{"compound": "adsorbate-free Mo(110)", "system": "surface Mo atom (bonded to H and 10 Mo; level with the adsorbate-free surface's top heavy atom) beside reacted Hf(MeCp)2Me(OMe) (rearranged), areal coverage of 0.65 per square nanometer", "method": "RPBE ΔSCF on r2SCAN+rVV10 geometries", "remark": "its lab check passed, but had no case like this; other products may be lower", "core-level Mo 3d5/2 binding energy (from the Fermi level, calibrated to one measured line) [eV]": 227.71, "core-level Mo 3d5/2 binding-energy shift (relative to the substrate's own line) [eV]": -0.19}